Computed values

Q: What does r2SCAN give for TiGeO4 [P-421m] (remark: doubtful: it includes the strain energy of another functional's geometry)?
A: The formation enthalpy is -2.6 eV atom⁻¹.

Q: What does PBEsol give for EuGe2-type BaSi2?
A: The formation enthalpy is -0.4 eV atom⁻¹.
When BaSi2 (Pnma) is measured, the formation enthalpy is -36.6 kcal/mol, or -0.529 eV/atom (298 K).

Q: What does PBE give for tetragonal CoMnAl2 [P4/mmm]?
A: The formation enthalpy is -0.4 eV atom⁻¹.

Q: What does LDA give for NaIrSi3 [I4mm] (remark: doubtful: it includes the strain energy of another functional's geometry)?
A: The formation enthalpy is -0.3 eV atom⁻¹.

Task: estimate the PBE result for hexagonal Co3Ti3Ge2Si [P-6] (remark: doubtful: it includes the strain energy of another functional's geometry).
Answer: formation enthalpy -0.6 eV atom⁻¹

Task: estimate the LDA result for orthorhombic AlB2Sb3 [Cmcm] (remark: doubtful: it includes the strain energy of another functional's geometry).
Answer: formation enthalpy 0.8 eV atom⁻¹

Task: estimate the r2SCAN result for HfZrTiN3 [C2/m].
Answer: formation enthalpy -1.9 eV atom⁻¹

Task: estimate the MACE-MPA-0 (machine-learned potential) result for rhombohedral TaAlK4Cl12 [R-3m] (remark: doubtful: it relaxed to a cell whose proportions differ from the given one's by over 8%).
Answer: formation enthalpy -1.8 eV atom⁻¹

Q: What does r2SCAN give for hexagonal Zr3C2 [P63/mmc]?
A: The formation enthalpy is -0.9 eV atom⁻¹.

Task: estimate the PBE+U result for hexagonal Ga3NiEu2 [P63/mmc].
Answer: formation enthalpy -0.4 eV atom⁻¹

Task: estimate the MACE-MPA-0 (machine-learned potential) result for Cu2SnGeO6 [R3].
Answer: formation enthalpy -1.2 eV atom⁻¹

Q: What does PBE give for tetragonal Ge2HfZrO6 [P4mm] (remark: doubtful: it includes the strain energy of another functional's geometry)?
A: The formation enthalpy is -2.4 eV atom⁻¹.

Task: estimate the LAK result for a two-dimensional crystal of BiSrTe2F.
Answer: formation enthalpy -1.7 eV atom⁻¹

Task: estimate the PBE result for CoPd2Si6 [P-3m1].
Answer: formation enthalpy -0.3 eV atom⁻¹

Q: What does PBE+D3(BJ) give for trigonal Cd3Se2Te [P-3m1]?
A: The formation enthalpy is -0.4 eV atom⁻¹.

Q: What does PBEsol give for tetragonal Bi2MnCa [P4/nmm] (remark: not the ground state)?
A: The formation enthalpy is -0.2 eV atom⁻¹.